At the HSE06 level, SrCaGa2(0 1 0) (Amm2) (8.5 Å slab) shows a calculated band gap of 0.00 eV.
According to HSEsol, the (100) surface of CaZn2GaSi (I-4m2) (8.0 Å film) has a calculated band gap of 0.00 eV.
At the HSE06 level, Sr2TaO4(1 0 0) (I4/mmm) (8.0 Å slab) shows a calculated band gap of 0.00 eV.
According to HSE06, Fe2AgAl3 (P4/mmm) has a calculated band gap of 0.00 eV.
According to r2SCAN, CaIr2GaSi(1 0 0) (P4/nmm) (4.1 Å slab) has a calculated band gap of 0.00 eV.
According to HSE06, CaAg2S2(11-20) (P-3m1) (10.3 Å slab) has a calculated band gap of 1.94 eV.
According to PBEsol+DMFT, TaNbMnRu3 (I4/mmm) has a calculated band gap of 0.00 eV.
At the PBEsol level, Cr3Pd2 (I4/mmm) shows a calculated band gap of 0.00 eV.
At the HSE06 level, Pb2InGa3O8 (R-3m) shows a calculated band gap of 2.70 eV.
According to LDA (VWN), NiAu8(0 0 1) (I4/mmm) (8.0 Å slab) has a calculated band gap of 0.00 eV.
According to r2SCAN, Cd2SeS (P3m1) has a calculated band gap of 1.20 eV.
At the HSE06 level, In2Al5GaP6Sb2 (Pm) shows a calculated band gap of 1.02 eV.
At the HSE06 level, Pt2AuZn3(1 1 0) (P4/mmm) (8.0 Å slab) shows a calculated band gap of 0.00 eV.
At the PBEsol level, AlBiO3 (C2/m) shows a calculated band gap of 2.35 eV.
At the r2SCAN level, the (100) surface of CsCo2P2 (I4/mmm) (12.7 Å film) shows a calculated band gap of 0.00 eV.
At the HISS level, Mg4ZnIn5 (P4/mmm) shows a calculated band gap of 0.00 eV.